* fluorine-terminated m-HfO<sub>2</sub>(001) with a bridging F density of 7.6 nm⁻², Hf atom (bonded to 4 N, and to O and F of the surface) of intact adsorbed Hf(NMe2)4, adsorbed at a surface density of 0.95 × 10¹⁴ per cm²: r²SCAN ΔSCF on r²SCAN+rVV10 geometries (remark: not checked against measurements; one of several forms of this termination; the surface is metastable, as it has a lower form; less sure for a transition metal in a compound) ΔBE(Hf 4f7/2) vs. Hf bound to 4 N in Hf(NMe2)4(g) 1.39 eV, ΔE<sub>IS</sub>(Hf 4f7/2) relative to Hf bonded to 4 N in gaseous Hf(NMe2)4 2.27 eV, final-state part of the Hf 4f7/2 CLS vs. Hf bonded to 4 N in gas-phase TDMAH -0.88 eV